Computed values

linear response in PBEsol run on SrAuSi [P-6m2] finished: electron-phonon coupling λ = 0.48
anisotropic Eliashberg theory in PBEsol run on silicon monophosphide [Fm-3m] finished: superconducting temperature by anisotropic Eliashberg theory = 4.2 K
anisotropic Eliashberg theory in PBEsol run on ZrNb2MoN4 [P-6m2] finished: superconducting temperature by anisotropic Eliashberg theory = 0.9 K
r²SCAN run on Th3O4Br4 [C2/m] finished: density = 6.41 g/cm³, energy above competing phases = 45 meV/atom, cohesive energy = 6.31 eV/atom